Computed values

2H-MoS$_{2}$ (P63/mmc) doped on the S site to F/(F + S) = 6.25% (2.3×10²¹ cm⁻³) (bulk layered host, neutral dopants in periodic supercell geometry, lattice held at undoped r2SCAN+rVV10 values, site sym. m, w/o SOC) was studied in HSE06 on r²SCAN+rVV10 geometries (remark: not checked against measurements; another form is close in energy, and other methods may prefer it), where its F-projected weight of the conduction-band edge equals 1.6 % and its exchange splitting of the conduction band minimum (minority minus majority spin) equals -0.026 eV.